SnHfSr2O6 (C2/m, #12), fluorine incorporated on the oxygen sublattice (F_O) (3-fold site), 4.17% F by HSE06+D3(BJ) (remark: doubtful) -> net μ_spin per cell 0.500 μB, maximum local spin moment 0.072 μB